Simulation summary

We ran r2SCAN+rVV10 on the band of the Si-O stretch of OH bonded to Si (mixed with the motion of the slab's own bonds; bend of OH bonded to Si; the higher in wavenumber of 2 such; 6 modes per cell) at the reacting site after the step O-H* + MoOCl4 → O-MoOCl3* + HCl on SiO$_{2}$(101) (α-cristobalite, 4.9 single silanols/nm²) (1.6 nm² cell) (remark: the product may have lower forms) and found that its d$_{avg}$ of the bonds involved in the stretching mode is 1.622 Å, its axial component of the bond's Cartesian interatomic force constant is 27.8 eV/Å² and its proportion of the band due to the named motion is 56 %.